DFT results

[r2SCAN+rVV10 shifted to the HSE06 gap] K₂Se₃Th (C2/m, No. 12): lowest photon energy with direct absorption coefficient α_dir ≥ 1 μm⁻¹ = 3.65 eV, calculated energy difference ΔE (absorption onset minus band gap) = 0.17 eV, lowest photon energy with direct absorption coefficient α_dir ≥ 10 μm⁻¹ = 3.82 eV, absorption coefficient at 589 nm from direct transitions = 0.00 per μm, ideal PCE at 0.5 μm absorber thickness (direct transitions only) = 0.8 %
[r2SCAN+rVV10] GeSbTe (Pnna, No. 52): valence-band density-of-states effective mass = 3.0 m_0, effective density of states in the valence band at room temperature = 1.3e+20 per cm³, VB1–VB2 splitting = 0.00 eV
[DFT (r2SCAN)] Dy₂K₃NdO₆ (C2/m, No. 12): dNN(Dy–O) = 2.31 Å, dNN(Nd–O) = 2.40 Å, dNN(K–O) = 2.74 Å
[r2SCAN+rVV10 shifted to the HSE06 gap] C₁₇H₁₁Cl₂N₃Zn (P1̄, No. 2): long-wavelength index of refraction = 1.99, high-frequency relative permittivity = 3.96, refractive index at 589 nm = 2.18, birefringence in the long-wavelength limit = 0.757, birefringence at 589 nm = 1.049, lowest photon energy with direct absorption coefficient α_dir ≥ 1 μm⁻¹ = 2.36 eV